Simulation summary

Crystal & System & Method & Remark & Result \\
\hline
wurtzite GaN alloyed with Fe at 16.7% of the cation sites & fully relaxed, single Ga40Fe8N48 SQS, single domain & HSE06 & not checked against measurements; an electronic state is unsure & piezoelectric coefficient e33 0.76 C m⁻²; piezoelectric coefficient e31 -0.39 C m⁻²; piezoelectric coefficient e15 -0.24 C m⁻²; piezoelectric modulus e31,f of a laterally clamped film -0.61 C m⁻² \\
hydrolytic Ti–N bond scission by H2O in aqueous solution (oxidised titanium nitride surface modelled as a Ti(OH)3-NHTi(OH)3 cluster) & hydrolyzed in pure water, 3 more waters included explicitly & r²SCAN-D4/SMD//B3LYP-D4 & this method missed its lab check; the change with temperature is unreliable; the metal has fewer neighbors than in many solids, so may react far more easily than its film; the metal may hold too few waters; ωB97M-V's barriers on metals are below measured ones; forms with a further bridge, which can be much lower, were left out & per-bond log10 TST rate (rate in s⁻¹) in water alone at T = 80 °C 11.0; per-bond log10 TST rate (rate in s⁻¹) in water alone at T = 160 °C 11.7 \\